Formula; Case; Functional; Remark; Result
a free-standing (101) film of 6 cation layers cut from polar orthorhombic (Pca21) ZrO2; polar axis c, with 3 H2O taken up on each face and 1 × (H⁺ taken off on the positive face and H⁺ added on the negative face) per 37 Å² cell; r2SCAN+rVV10; "the same calculation in HSE06 missed its lab check; sensitive to the arrangement of H; the k-mesh can miss a band edge"; ionisation energy (from the bulk band edge, polarization's positive face) 5.45 eV
alpha-cristobalite SiO₂ (101) surface, single silanol coverage 4.9 /nm²; "reaction O-Mo(NtBu)2(NMe2)* + H2O → O-Mo(NtBu)(NHtBu)(NMe2)(OH)* (addition across a double bond; following O-H* + Mo(NtBu)2(NMe2)2 → O-Mo(NtBu)2(NMe2)* + HNMe2; the grafted Mo is bonded to one O of the surface), 1.63 nm² surface cell"; ωB97M-V//r2SCAN+rVV10; not checked against measurements; "activation barrier (from the adsorbed state) 0.67 eV; transition-state energy (relative to the separated reactants) 0.01 eV; reverse barrier 0.48 eV"